First-principles data

[DFT-r2SCAN] rhombohedral Sc4IrNi2 (space group R-3m), (0001) facet, 14.4 Å thick layer: work function = 2.64 eV